Computed values

[r2SCAN] Sr2AuSb (space group Fm-3m): lowest optical phonon frequency at Γ (imaginary shown as negative) = 45.03 1/cm, directionally averaged lattice thermal conductivity κL at 300 K = 0.877 W m-1 K-1, isotopically pure lattice thermal conductivity κ_pure at 300 K, averaged over x, y and z = 0.878 W m-1 K-1